First-principles data

Q: What does r2SCAN ΔSCF on r2SCAN+rVV10 geometries give for a surface Hf atom (bonded to 5 F and 2 O, and to C of the adsorbate; 0.8 Å below the adsorbate-free surface's top heavy atom) beside intact adsorbed MgCp2 on fluorinated monoclinic HfO2(-111), with 18.3 F per nm² (coverage 0.76 per nm²) (remark: its lab check passed, but had no case like this; the surface is metastable, as it has a lower form; partly dissociated, with a bond stretched by over 18%; its calibration, in a metal, may not carry over; a bond of the surface opens; less sure, as electrons probably drifted into a level that the hole pulls down; less sure for a transition metal in a compound)?
A: The Hf 4f7/2 core ionization energy (relative to the vacuum level of the surface with no adsorbate, calibrated using one experimental peak) is 25.19 eV.